First-principles data

r²SCAN+rVV10 predicts that C$_{16}$H$_{15}$N (space group P2$_1$) has a mean Bader charge (C) of 0.02 e, a mean Bader charge (H) of 0.07 e and a mean Bader charge (N) of -1.33 e.

r²SCAN+rVV10 predicts that MnSb$_4$ (space group C2/m) has a mean Bader charge (Mn) of 0.64 e and a mean Bader charge (Sb) of -0.16 e.

r²SCAN+rVV10 gives AuSb4Te7 (space group P-3m1) a mean Bader charge (Au) of -0.18 e, a mean Bader charge (Sb) of 0.57 e and a mean Bader charge (Te) of -0.30 e.

DFT-r2SCAN predicts that Pd$_5$Cu$_2$Au (space group I4/mmm) has a mean Bader charge (Pd) of -0.09 e, a mean Bader charge (Cu) of 0.35 e and a mean Bader charge (Au) of -0.25 e.

r²SCAN+rVV10 predicts that C7H7NO4 (space group Pna21) has a mean Bader charge (C) of 0.27 e, a mean Bader charge (H) of 0.16 e, a mean Bader charge (O) of -0.84 e and a mean Bader charge (N) of 0.35 e.

DFT-r2SCAN predicts that Ti$_2$Rh$_2$In (space group P4/mbm) has a mean Bader charge (Ti) of 1.44 e, a mean Bader charge (Rh) of -1.43 e and a mean Bader charge (In) of -0.02 e.

DFT-r2SCAN gives Pd$_8$GaAl$_2$ (space group Immm) a mean Bader charge (Pd) of -0.56 e, a mean Bader charge (Ga) of 0.68 e and a mean Bader charge (Al) of 1.91 e.

DFT-r2SCAN gives MgAu$_2$ZnAl (space group P3m1) a mean Bader charge (Mg) of 1.62 e, a mean Bader charge (Au) of -1.85 e, a mean Bader charge (Zn) of 0.41 e and a mean Bader charge (Al) of 1.67 e.

DFT-r2SCAN gives Sr$_2$Mg$_3$Au$_2$ (space group C2/m) a mean Bader charge (Sr) of 1.29 e, a mean Bader charge (Mg) of 1.02 e and a mean Bader charge (Au) of -2.82 e.

r²SCAN+rVV10 gives triclinic C10H18Cl3EuN2O5 (space group No. 2) a mean Bader charge (N) of -1.34 e, a mean Bader charge (H) of 0.39 e, a mean Bader charge (Eu) of 2.16 e, a mean Bader charge (C) of 0.20 e, a mean Bader charge (O) of -1.26 e and a mean Bader charge (Cl) of -0.74 e.

DFT-r2SCAN gives Sr2Rh4InGa3 (space group P-4m2) a mean Bader charge (Sr) of 1.40 e, a mean Bader charge (Rh) of -0.95 e, a mean Bader charge (In) of 0.37 e and a mean Bader charge (Ga) of 0.21 e.

DFT-r2SCAN predicts that Zr$_2$CuSb (space group P2$_1$/m) has a mean Bader charge (Zr) of 1.35 e, a mean Bader charge (Cu) of -1.28 e and a mean Bader charge (Sb) of -1.42 e.